Calculated properties

We ran BEEF-vdW on the KHSe3 (100) surface in P-1 (6.3 Å thick) and found that its E_vac − E_CBM is 3.68 eV.
We ran SCAN+rVV10 on a sheet of cadmium(II) iodide in R-3m (4-layer-thick film) and found that its E_vac − E_CBM is 3.91 eV.
We ran HISS on the copper germanium selenide (100) surface in Cmc2_1 (11.7 Å thick) and found that its E_vac − E_CBM is 4.00 eV.
When a (100) slab of lithium copper oxide Li5CuO4 in P-1 (13.2 Å thick) is calculated with HSE06, the E_vac − E_CBM is 2.65 eV.
We ran LDA on a sheet of NiS2 in P21/c (1 layer) and found that its E_vac − E_CBM is 4.69 eV.
When a (100) film of calcium magnesium antimonide CaMgSb2 (approximately 9 Å in thickness, {100}-oriented with respect to the parent tetragonal axes) is calculated with r2SCAN, the E_vac − E_CBM is 3.61 eV.
When the vanadyl molybdate (010) surface in Cm (7.4 Å thick) is calculated with HSE06, the E_vac − E_CBM is 5.01 eV.
When a (010) slab of calcium magnesium fluoride CaMgF4 in C2/c (10.8 Å thick) is calculated with GAM, the E_vac − E_CBM is 2.45 eV.
We ran HSE06 on the Ag2CdGeSe3Te (010) surface in Cm (4.2 Å thick) and found that its E_vac − E_CBM is 3.64 eV.
When the Pb2SeTe (010) surface in C2/m (4.4 Å thick) is calculated with BEEF-vdW, the E_vac − E_CBM is 3.66 eV.
When the (001) surface of InGaTe3 in P21/c (22.1 Å film) is calculated with r2SCAN+rVV10, the E_vac − E_CBM is 4.36 eV.
We ran r2SCAN+D3(BJ) on a sheet of Zr2SSeTe2 in Pm (1-layer slab) and found that its E_vac − E_CBM is 4.91 eV.
We ran r2SCAN on a (110) slab of anatase (titania) (5.3 Å thick) and found that its E_vac − E_CBM is 4.30 eV. When TiO2 (anatase, I41/amd) is measured, the electron affinity is 4.1 eV (conduction band minimum relative to vacuum).
We ran PBEsol on a (11-20) slab of potassium zinc phosphide KZn4P3 in R-3m (8.0 Å thick) and found that its E_vac − E_CBM is 3.33 eV.
When the (010) surface of Sn2STe in Pmc21 (4.6 Å film) is calculated with HISS, the E_vac − E_CBM is 3.80 eV.
When the Li2HgSiSe4 (100) surface in I-42m (5.7 Å thick) is calculated with HSE06, the E_vac − E_CBM is 3.75 eV.